First-principles data

| Crystal | Case | Theory | Remark | Result |
|---|---|---|---|---|
| a free-standing (111) film of 6 cation layers cut from polar orthorhombic (Pca21) HfO2 | polar axis c, 1×2 cell, with 2 × (OH⁻ added on the positive face and H⁺ added on the negative face), doped with 2 La for Hf and 1 O vacancy per 90 Å² cell, dopants in the outermost cation layer at the polarization's negative face | one-shot HSE06 on r2SCAN+rVV10 orbitals and geometries | not checked against measurements; includes a lasting rearrangement of the host; sensitive to the arrangement of H; the k-mesh can miss a band edge | ionisation energy E$_{I}$ on the P+ side 7.26 eV; ionization energy of the negative polar surface 6.29 eV; EA (positive polar face) 1.88 eV; depth of the conduction band minimum below the vacuum level of the negative polar face 0.92 eV; calculated energy band gap (counting any surface states) 5.38 eV |
| 6-cation-layer unsupported (101) slab of anatase TiO$_{2}$ (space group I41/amd) | 2×1 cell, bare, doped with 2 Al for Ti and 1 O vacancy per 39 Å² cell, dopants in the outermost cation layer | one-shot HSE06 on r2SCAN+rVV10 orbitals and geometries | not checked against measurements; the k-mesh can miss a band edge | IP (surface near the dopants) 7.89 eV; ionization energy at the surface far from the dopants 8.40 eV |
| a free-standing (100) film of 6 cation layers cut from polar orthorhombic (Pca21) HfO2 | polar axis c, 1×2 cell, bare, doped with 1 Ca for Hf and 1 O vacancy per 51 Å² cell, dopants in the outermost cation layer | one-shot HSE06 on r2SCAN+rVV10 orbitals and geometries | not checked against measurements; the doped film is only metastable; the k-mesh can miss a band edge | IP (surface near the dopants) 7.55 eV; ionization energy at the surface far from the dopants 8.45 eV; surface electron affinity on the side of the slab closer to the dopants 2.29 eV; electron affinity of the far surface 3.19 eV; calculated energy band gap (counting any surface states) 5.26 eV |
| a free-standing (110) film of 6 cation layers cut from rutile (P42/mnm) TiO2 | 2×1 cell, bare, doped with 2 Lu for Ti and 1 O vacancy per 38 Å² cell, dopants in the middle layers | one-shot HSE06 on r2SCAN+rVV10 orbitals and geometries | not checked against measurements; the k-mesh can miss a band edge; 4f levels left out | higher of the two faces' vacuum levels minus the valence band edge energy 8.49 eV; ionisation energy on the lower-vacuum-level side 7.59 eV |